Calculations on the Lu–Sn complex (Lu_Hf–Sn_Hf) in monoclinic hafnium oxide (charge 0, spin 1/2, about C1 symmetry, nucleus: Lu with 7 O at 2.13 to 2.39 Å, part of the defect, 4.5 Å from the atom with the most spin) with HSE06 (remark: the isotropic part lacks core polarization) yield a smallest in absolute value of the three ¹⁷⁵Lu principal hyperfine couplings of 33.1 MHz, a principal ¹⁷⁵Lu hyperfine value (middle in size) of 33.6 MHz and a principal ¹⁷⁵Lu hyperfine value (largest in size) of 74.8 MHz.